DFT results

mBEEF gives neutral Va_Te (site 3 of 3) in monoclinic Ag2AlTe3 (space group No. 9) (36-site supercell) a density of states within about 0.4 eV of the Fermi level of 0.410 states/eV per atom.

hybrid DFT (HSE06) predicts that Cd_Nb in trigonal Nb2C (space group No. 164) (substitution level 1/18) has a density of states within about 0.4 eV of the Fermi level of 0.271 states/eV per atom.